Computed values

[MACE-MPA-0 (machine-learned potential)] stishovite (SiO₂) [P4₂/mnm]: ΔE relative to C2 = 166.5 meV per atom
[r2SCAN meta-GGA] 4H-SiC [P63mc], started as P63mc: ΔE relative to C2 = -819.1 meV per atom
[PW91] ordered Mg₀.₅Zn₀.₅O [R3̄m]: ΔE relative to C2 = -43.59 meV per atom